Simulation summary

reduced-density amorphous InGaZnO₄ (ρ = 5.24 g cm⁻³), O atom (bonded to 2 In and 1 Ga; 3.35 Å from the defect) at an O vacancy holding one H (charge -1; as H on metal; the missing O was bonded to 1 In, 2 Ga and 1 Zn; nearest metals Zn at 1.6 Å, In at 2.0 Å, Ga at 2.3 Å, In at 3.2 Å and Ga at 3.4 Å) by HSE06 on r2SCAN geometries (remark: such values missed their lab check; a learned potential made the glass; it may ionize in a larger cell; metals trap two of the electrons, and in HSE06 such forms are almost never as stable as charge +1) → quadrupole coupling C_Q of ¹⁷O 6.42 MHz